r²SCAN run on Pd₇CuP₂ [#139] finished: average imaginary part of the interband relative permittivity (800–2500 nm) = 36
r²SCAN run on PdAu₆In [#38] finished: average imaginary part of the interband relative permittivity (800–2500 nm) = 33
r²SCAN run on Rh4ZnAl3 [I4/mmm] finished: average imaginary part of the interband relative permittivity (800–2500 nm) = 19
r²SCAN run on Zr₆PtC₄ [#63] finished: average imaginary part of the interband relative permittivity (800–2500 nm) = 36
r²SCAN run on Ca₂MgAu₉Zn₂ [#21] finished: average imaginary part of the interband relative permittivity (800–2500 nm) = 37
r²SCAN run on Ti2TaRh3 [P4/mmm] finished: average imaginary part of the interband relative permittivity (800–2500 nm) = 38
r²SCAN run on MoGeSi [#129] finished: average imaginary part of the interband relative permittivity (800–2500 nm) = 7.8
r²SCAN run on Pd₄Cu₅As [#12] finished: average imaginary part of the interband relative permittivity (800–2500 nm) = 44